Simulation summary

When triclinic Ge16S48Si15Zr (P1) is calculated with r2SCAN+D4, the atomic volume is 23.7 Å³/atom.